Simulation summary

At the DFT-r2SCAN level, SrNiAsH [P4/nmm] shows a mean Sr Bader volume of 18.4 Å³, a mean Ni Bader volume of 13.6 Å³, a mean As Bader volume of 24.9 Å³ and a mean H Bader volume of 12.0 Å³.
At the DFT-r2SCAN level, cubic IrRhMgGe [F-43m, #216] shows a mean Mg Bader volume of 4.7 Å³, a mean Rh Bader volume of 17.5 Å³, a mean Ir Bader volume of 21.0 Å³ and a mean Ge Bader volume of 12.8 Å³.
According to DFT-r2SCAN, triclinic Mn₈WTa₃ [P1, #1] has a mean Ta Bader volume of 15.7 Å³, a mean W Bader volume of 18.7 Å³ and a mean Mn Bader volume of 12.6 Å³.
At the DFT-r2SCAN level, trigonal Pd₁₂Ba₂As₇ [P-3, #147] shows a mean Ba Bader volume of 23.3 Å³, a mean Pd Bader volume of 17.5 Å³ and a mean As Bader volume of 17.4 Å³.
According to DFT-r2SCAN, monoclinic Ni₂BaS₄ [P2₁/m, #11] has a mean Ba Bader volume of 25.8 Å³, a mean Ni Bader volume of 13.6 Å³ and a mean S Bader volume of 22.4 Å³.
At the r²SCAN+rVV10 level, triclinic C₁₅H₁₆Cl₂N₂Pd [P-1, #2] shows a mean N Bader volume of 10.6 Å³, a mean H Bader volume of 6.5 Å³, a mean Pd Bader volume of 18.3 Å³, a mean C Bader volume of 10.7 Å³ and a mean Cl Bader volume of 31.3 Å³.
At the DFT-r2SCAN level, hexagonal Rh₃YGe₂ [P6/mmm, #191] shows a mean Y Bader volume of 15.8 Å³, a mean Rh Bader volume of 18.8 Å³ and a mean Ge Bader volume of 14.2 Å³.
At the DFT-r2SCAN level, NbV5Mo6 [Immm] shows a mean Nb Bader volume of 14.4 Å³, a mean V Bader volume of 10.9 Å³ and a mean Mo Bader volume of 17.9 Å³.
At the DFT-r2SCAN level, tetragonal IrLaGeO [P4/nmm, #129] shows a mean La Bader volume of 19.6 Å³, a mean Ir Bader volume of 21.6 Å³, a mean Ge Bader volume of 19.3 Å³ and a mean O Bader volume of 13.4 Å³.
According to DFT-r2SCAN, monoclinic PbCa₃Na₂O₆ [C2/m, #12] has a mean Na Bader volume of 7.8 Å³, a mean Ca Bader volume of 11.5 Å³, a mean Pb Bader volume of 14.9 Å³ and a mean O Bader volume of 15.7 Å³.
At the r²SCAN+rVV10 level, orthorhombic PuLiCsTe₃ [Cmcm, #63] shows a mean Cs Bader volume of 39.3 Å³, a mean Li Bader volume of 3.9 Å³, a mean Pu Bader volume of 22.2 Å³ and a mean Te Bader volume of 50.0 Å³.
At the r²SCAN+rVV10 level, tetragonal Hg₂Cs₂GeI₄ [I4/mmm, #139] shows a mean Cs Bader volume of 37.1 Å³, a mean Hg Bader volume of 34.1 Å³, a mean Ge Bader volume of 19.4 Å³ and a mean I Bader volume of 46.1 Å³.
According to DFT-r2SCAN, monoclinic NpO₅As [C2/c, #15] has a mean Np Bader volume of 15.5 Å³, a mean As Bader volume of 7.9 Å³ and a mean O Bader volume of 17.7 Å³.
According to r²SCAN+rVV10, monoclinic Zr₂MnK₂Te₆ [C2/m, #12] has a mean K Bader volume of 22.8 Å³, a mean Mn Bader volume of 14.0 Å³, a mean Zr Bader volume of 15.2 Å³ and a mean Te Bader volume of 45.9 Å³.
According to DFT-r2SCAN, hexagonal Ga₃Ti₅S [P6₃/mcm, #193] has a mean Ti Bader volume of 11.6 Å³, a mean Ga Bader volume of 22.3 Å³ and a mean S Bader volume of 17.5 Å³.
According to DFT-r2SCAN, tetragonal InSc₈S₄ [I4/m, #87] has a mean Sc Bader volume of 15.5 Å³, a mean In Bader volume of 43.7 Å³ and a mean S Bader volume of 25.2 Å³.